Crystal & System & Method & Remark & Result \\
\hline
substrate-free ZrO$_{2}$ film with a thickness of 8 cation layers, cut parallel to the (101) plane of the polar Pca21 crystal & polar axis: c, in-plane lattice: relaxed, areas: as cut, surfaces: bare, face labels: by as-cut polarization & HSE06 on r2SCAN+rVV10 geometries & not checked against measurements; the film left that phase as it relaxed, and what it became depends on the search; the k-mesh can miss a band edge & ionization energy (IE) at the face with negative polarization charge 6.60 eV; electron affinity χ of the positively poled surface 1.48 eV; electron affinity (EA) on the face with negative polarisation charge 1.48 eV; calculated band gap (counting any surface states) 5.1 eV \\
isolated slab with 6 metal-atom layers built from bulk antipolar Pbca Hf$_{0.5}$Zr$_{0.5}$O$_{2}$ in the (100) orientation & indices in the a, b, c = 10.0, 5.2, 5.1 Å setting, Hf/Zr alternating plane by plane, after adsorption of 1 HCl per side per 27 Å² cell & r2SCAN+rVV10 & not checked against measurements; sensitive to the arrangement of H; the k-mesh can miss a band edge & ionisation potential averaged over the two faces 7.69 eV; E$_{vac}$ − E$_{CBM}$ averaged over both faces 3.74 eV; calculated band gap (counting any surface states) 4.0 eV \\
a free-standing (10-10) film of 6 cation layers cut from wurtzite (P63mc) AlN & 3×2 cell, bare, doped with 1 In for Al per 92 Å² cell, dopants in the outermost cation layer & one-shot HSE06 on r2SCAN+rVV10 orbitals and geometries & not checked against measurements; the k-mesh can miss a band edge & dopant-side surface ionization potential 6.29 eV; far-side ionization potential (IP) 6.46 eV; dopant-side electron affinity 3.25 eV; E$_{vac}$ − E$_{CBM}$ at the far surface 3.42 eV; calculated band gap (counting any surface states) 3.0 eV \\